Simulation summary

| Crystal | Case | Method | Remark | Result |
|---|---|---|---|---|
| N on O's site near the interface of amorphous HfO2 on amorphous InGa3Zn2O8 | 2.3 Å into the amorphous InGa3Zn2O8 from interface 1, at a site bonded to 2 Ga + 1 In | HISS | one site in one model; shallow levels aren't counted; includes a wider rearrangement of the stack; a more oxidized form may be more stable; its depth differs with its charge | q(E_F = E_VBM), a-InGa3Zn2O8 5 e; equilibrium charge state at E_F = E_C in a-InGa3Zn2O8 -1 e |
| an O vacancy with added S near the interface of amorphous Al2O3 on amorphous InGa3Zn2O8 | 0.7 Å into the amorphous Al2O3 from interface 1 | r2SCAN meta-GGA | one site in one model; shallow levels aren't counted; the passivant doesn't stay bonded at the defect; the defect moves or rebonds away from this site; includes a wider rearrangement of the stack; a more oxidized form may be more stable; its depth differs with its charge | q(E_F = E_VBM), a-InGa3Zn2O8 6 e |